DFT results

At the r²SCAN level, ordered Al<sub>2</sub>CS<sub>0.5</sub>Se<sub>0.5</sub> in I-4, #82 shows a formation energy of -0.68 eV/atom.
According to RPA@r²SCAN, Ge<sub>2</sub>Si in I4/mmm, #139 (started as I4/mmm) has a formation energy of 0.60 eV/atom.